Calculated properties

| Formula | Space group | Case | Method | Remark | Surface energy σ [J m⁻²] |
|---|---|---|---|---|---|
| ScNbMn4 | R3m | (21-31) surface | r2SCAN+rVV10 | - | 2.2 |
| SiNBr | Pbca | (1 0 0) surface | r2SCAN+rVV10 | - | 0.1 |
| CaAlIO6 | P312 | (10-11) surface | DFT-r2SCAN | may be polar | 1.3 |
| Co3Ru | P-6m2 | (10-10) surface | DFT-r2SCAN | - | 2.3 |
| MnF3 | R-3 | (10-14) surface | r2SCAN+U | perhaps lowered by a distortion | 0.6 |
| In4Sb3As | P-43m | (1 0 0) surface | r2SCAN+rVV10 | - | 0.7 |
| Tl4In2Se5 | Pna2_1 | (0 1 0) surface | r2SCAN+rVV10 | - | 0.4 |
| LaWO3 | Pnma | (1 0 0) surface | DFT-r2SCAN | - | 1.3 |
| A15 Nb3Al | - | (1 1 0) surface | DFT-PBEsol | - | 2.5 |
| Bi2B6O9 | C2 | (20-3) surface | r2SCAN+rVV10 | perhaps lowered by a distortion | 1.2 |
| NO2 | P2_1/m | (1 0 -1) surface | r2SCAN+rVV10 | - | 0.2 |
| V3W2C3 | I4/mmm | (1 1 2) surface | DFT-PBEsol | - | 2.3 |